NaLiSc2Hf4O12 in Pm, No. 6 by r2SCAN meta-GGA → mean bond length between the Sc site and its 8 nearest neighbours 2.346 Å